gaseous MoCl2(PMe3) (name: dichloro(trimethylphosphine)molybdenum) was studied in ωB97M-V//ωB97X-D3(BJ) (remark: not checked against measurements; a ground state's spin is unsure), where its AEA equals 0.87 eV and its VDE of the anion equals 1.54 eV.
thermal ALD of Ir on Ir(111) from Ir(MeCp)(cod), then (CH3)2NNH2 (doses: 10 Pa for 2 s then 100 Pa for 10 s, with 5 s purges, cod: 1,5-cyclooctadiene) was studied in a mean-field microkinetic model on r2SCAN+rVV10//rev-vdW-DF2 (worse than guessing on published processes) (remark: this model missed its lab check; the model has no sink for the precursor's carbon, so any that stays limits growth; no growth of Ir, with solid C favoured; that may be false, as this functional puts deposition too far uphill), where its net Ir loading per cycle at T = 100 °C equals 0.00 atoms/nm², its net Ir loading per cycle at T = 200 °C equals 0.00 atoms/nm² and its net Ir loading per cycle at T = 400 °C equals 0.00 atoms/nm².
gaseous Zr(OiPr)3 (name: triisopropoxozirconium) was studied in ωB97M-V//ωB97X-D3(BJ) (remark: not checked against measurements), where its first vertical ionization energy equals 5.87 eV, its adiabatic ionisation energy equals 5.62 eV, its VEA equals 0.18 eV, its AEA equals 0.28 eV and its VDE of the anion equals 0.29 eV.
Within LDA + Kubo-Greenwood on PBEsol geometries, site-exchange disorder in cubic CaAl2 (space group Fd-3m) (LRO parameter 0.76, ordered = 1, random = 0, no phonons, orientation-averaged) (remark: not checked against measurements) is found to have an electrical resistivity in the T → 0 limit of 82.5 μΩ-cm.
CHCHCCH(ads) → CHCCHC(ads) + H(ads) on the Ru(10-15) surface was studied in optB88-vdW//rev-vdW-DF2 (remark: the same calculation in rev-vdW-DF2 missed its lab check), where its activation barrier relative to the adsorbed reactant equals 0.37 eV.
Within CCSD(T)//ωB97X-D3(BJ), the gas-phase dissociative electron attachment e⁻ + SiHMe(OEt) → SiMe(OEt)⁻ + H (remark: not checked against measurements) is found to have a thermodynamic energy threshold E_thr at 0 K of 2.15 eV.
Within ωB97M-V/SMD//B3LYP-D4 with 12 explicit outer waters and a learned potential's vibrations, the aqueous conversion of [Sc(OH)2(H2O)4]⁺ (octahedral, singlet) to [Sc(OH)2(H2O)5]⁺ (pentagonal bipyramidal, singlet) (balanced by liquid water) (remark: not checked against measurements; unsure by about 10 kJ/mol) is found to have a ΔG°(25 °C) of 18.0 kJ/mol.
Within r2SCAN-D4/SMD//B3LYP-D4, aqueous-phase acidic hydrolysis of the silicon–nitrogen bond by H3O⁺ in silicon nitride modeled as the Si(NH2)2F-NHSiH3 cluster (with 4 extra explicit water molecules and 1 M etchant, via an associative route other than the lowest route identified) (remark: this method missed its lab check; a structure keeps a stray imaginary mode; ωB97M-V's Si-N barriers are far below those from measured etch rates) is found to have a Gibbs free energy barrier at 25 °C (largest rise from the reactants or any preceding minimum) of 25.8 kJ/mol.
A top Sn atom (originally bonded to 5 O) carrying 1 acnac (the surface has 1 H on its O atoms; acnac = 4-iminopent-2-en-2-olate) on clean SnO2(110) (rutile) (periodic surface cell, 1.29 nm² in area) was studied in r2SCAN+rVV10 (remark: sensitive to the slab's thickness), where its Bader net atomic charge (NAC) of Sn equals 2.62 e, its total Bader charge on the ligands equals -0.54 e, its Δz of the Sn atom (positive outward) equals 0.12 Å, its minimum Sn-surface bond length equals 2.04 Å and its number of bonds anchoring the tin atom to the surface that remain equals 5.
the Si–N bond-breaking reaction of Si(NH2)3-N(SiH3)2 (a cluster representing silicon nitride) with F⁻ and NH4⁺ in water (3 extra explicit H2O, [preassociated etchant] = 1 M, associative mechanism) was studied in r2SCAN-D4/SMD//B3LYP-D4 (remark: this method missed its lab check), where its relative Gibbs energy of intermediate 3 (adduct, 25 °C, separated reactants = 0) equals -26.2 kJ/mol, its Gibbs free energy of the fourth transition state (Si-N bond cleavage) relative to the separated reactants at 25 °C equals 35.5 kJ/mol and its relative Gibbs energy of the post-reaction complex (25 °C, separated reactants as zero) equals -50.9 kJ/mol.
Within HSE06-D3(BJ)//r2SCAN+rVV10, Mo(C6H6)2 adsorbed on amorphous Al2O3 with 7.2 OH per nm² (1.11 nm² cell) (remark: not checked against measurements; a structure isn't fully relaxed; one patch of a glass that a learned potential made; the slab has a lower form) is found to have an adsorption energy for molecular (undissociated) adsorption, negative if favourable of -1.03 eV.
Within LDA on r2SCAN geometries, slip by 1/2[110] on the (001) plane in cubic TiPt3 (space group Pm-3m) (glide plane in the 1.96 Å interlayer gap) (remark: not checked against measurements) is found to have an unstable stacking fault energy γ_usf with relaxation only normal to the slip plane of 1024 mJ/m² and a generalised stacking fault energy at complete slip, with relaxation restricted to the normal direction of -18.4 mJ/m².
Within r2SCAN ΔSCF on HSE06 geometries, an O atom (bonded to 2 Si at 1.59 to 1.84 Å with an angle of 90°; 0.0 Å from the defect's centre; 2.6 Å into the amorphous SiO2 from the interface) at an O dangling bond (backed by one Si) (charge -1; 2.6 Å into the amorphous SiO2 from the interface) in a stack of (001)Si/SiO2 structure (model no. 2) (remark: atoms' shifts narrowly missed their lab check; one small model of the interface) is found to have an O 1s chemical shift relative to the same atom in the absence of the defect of -3.08 eV.
EtOH adsorbed on Ge(100)-(2×1), with one H on each dimer atom (undissociated, 0.78 molecules/nm²) was studied in r2SCAN+rVV10, where its total Bader charge summed over the adsorbate atoms, net of nuclear charge equals -0.02 e and its vacuum-level change caused by the adsorbate equals -0.33 eV.
Within PBE0-D3(BJ)//ωB97X-D3(BJ), the gas-phase protolysis Rh(Me-amd)(CO)2 + HI → RhI(CO)2 + HMe-amd (HMe-amd: N,N'-dimethylacetamidine, Me-amd: N,N'-dimethylacetamidinate) (remark: the same calculation in ωB97M-V missed its lab check on transition metals' reaction enthalpies) is found to have an enthalpy change of the reaction at 298 K of 11.7 kJ/mol.
Within r²SCAN, an O atom (bonded to 2 In and 2 Zn; 3.66 Å from the defect) at interstitial H (charge +1; as a hydroxyl; nearest metals Zn at 2.3 Å, Zn at 2.3 Å, Zn at 2.6 Å, Zn at 2.6 Å and In at 2.8 Å) in amorphous InGaZnO4 (remark: not checked against measurements; a learned potential made the glass; without the cell's charged background, about 0.2 eV higher per unit of positive charge; with the core hole its sign may differ) is found to have an O 1s binding energy shift in the initial-state approximation, relative to the O mean in the pristine film of 0.48 eV and a ΔEB(O 1s, initial state) with respect to the same site in the defect-free cell of 0.04 eV.